According to rVV10, ordered W₀.₅Mo₀.₅O₃ in Pm, No. 6 (+3% (001) biaxial strain, out-of-plane dimension fixed) (remark: doubtful) has a directionally averaged hole effective mass (harmonic mean) of 1.942 m0 and a strain energy of 19.92 meV per atom.

At the SevenNet-l3i5 (machine-learned potential) level, Co3NiSi8 in I4/mmm (+0.75% biaxial strain in the (001) plane) shows an atomic volume of 12.9 Å³/atom.

At the SevenNet-0+D3(BJ) (machine-learned potential) level, LaSi₂TaO₈ in I4̄m2, No. 119 shows a Voigt–Reuss–Hill shear modulus of 64.09 GPa, a VRH-averaged elastic modulus E of 173.0 GPa, a C11 of 349.5 GPa, a C12 of 67.51 GPa, a C13 of 128.2 GPa and a C33 of 389.9 GPa.

At the GW (G0W0 from PBEsol) level, ordered GaSe₀.₂₅S₀.₇₅ in P3m1, No. 156 (ε_biax = +1.6% in the (0001) plane) shows a calculated minimum direct energy gap of 1.873 eV.

At the PET-OMat-S (machine-learned potential) level, Pb₃SnSe₄ in P4/mmm, No. 123 (ε_[110] = +0.8%, uniaxial) shows a strain energy of 0.579 meV per atom and a uniaxial tensile stress (negative in compression) of 0.788 GPa.

At the LDA level, TiPBr in P6̄m2, No. 187 (ε_biax = +1.5% in the (0001) plane) shows a minimum optical phonon frequency ω_min at the Γ point (imaginary modes negative) of 13.69 cm-1.

According to PBE+D3(BJ), In8Se5S3 in P3m1 (+1.5% shear strain between [1-100] and [11-20]) has a strain energy of 0.436 meV per atom and a shear stress of 0.339 GPa.

At the CHGNet 0.3.0 (machine-learned potential) level, lithium indium diselenide in Pna2₁, No. 33 (ε_biax = -2% in the (010) plane) shows a strain energy of 1.425 meV per atom and an average in-plane stress (tensile positive) of -0.425 GPa.

At the r2SCAN+D3(BJ) level, CuSnO₂ in P4mm, No. 99 (ε_[100] = -2%, uniaxial) shows an electronic density of states near the Fermi level (within about 0.2 eV) of 0.356 states/eV per atom and a mean Fermi velocity ⟨v_F⟩ of 3.909 10⁵ m/s.

According to EAM (force field), dhcp aluminum in P6₃/mmc, No. 194 (ε_biax = +3% in the (0001) plane) has a minimum optical phonon frequency ω_min at the Γ point (imaginary modes negative) of 69.91 cm-1.

At the PBE level, ScIn₃O₆ in P3̄m1, No. 164 shows a calculated E_g of 1.10 eV.

According to PBEsol, O3-NaScO2 in R-3m has an ε_s of 15.8.